According to DFT-PBEsol, a bismuth atom occupying an antimony lattice site ($\mathrm{Bi_{Sb}}$) (site 3 of 3) in Al$_8$As$_3$P$_2$Sb$_3$ (Cm) (1-in-6 replacement) has a calculated widest gap near the Fermi level of 0.640 eV and a calculated gap between filled and empty levels of 0.640 eV.
At the DFT (LDA) level, the (100) facet of chromium phosphide (CrP) (I4$_1$md) (10.5-Å-thick slab) (remark: doubtful) shows a work function of 4.61 eV.
According to DFT (r2SCAN), Bi substituting for Si in HfWSi (Pnma) (1 in 8) has a lattice constant a of 6.959 Å, a lattice constant b of 3.557 Å, a lattice constant c of 8.229 Å, a mean distance from the doped site to its 9 nearest neighbours of 2.829 Å and a change in volume per atom of 3.277 %.
At the DFT (r2SCAN) level, neutral silicon on the germanium site ($\mathrm{Si_{Ge}}$) in CaGeIr$_2$Si (I4mm) (25-atom cell, μ$_i$ = μ$_i$(pure element)) shows a defect formation energy of -0.63 eV.
At the hybrid DFT (HSE06) level, a neutral zinc-site vacancy ($\mathrm{V_{Zn}}$) (site 4 of 5) in MgSSe$_7$Zn$_7$ (Cm) (32-atom host supercell) (remark: doubtful: a hybrid seldom loses a moment, so this one has probably kept a false state from its start) shows a calculated widest gap near the Fermi level of 2.538 eV, a calculated gap between filled and empty levels of 0.000 eV, a net spin moment of the cell of 0.000 μB and a largest spin moment on one atom of 0.000 μB.
At the r2SCAN+D4 level, Bi substituting for Te (site 4 of 4) in Ga8Te4SeS3 (Pm) (1 in 8) (remark: doubtful) shows a substitution energy of 1.48 eV.
At the DFT (r2SCAN) level, a neutral Ge-on-Mo antisite in MoGeO4 (I41md) (24-atom cell, from the pure elements) shows a defect formation energy of 1.09 eV.
At the hybrid DFT (HSE06) level, a neutral indium-site vacancy ($\mathrm{V_{In}}$) (5-fold site) in Sr$_3$In$_8$Sn$_3$ intermetallic (C2/m) (28-atom cell, μ$_i$ = μ$_i$(pure element)) (remark: doubtful: it includes the strain energy of another functional's geometry) shows a defect formation energy of 0.08 eV.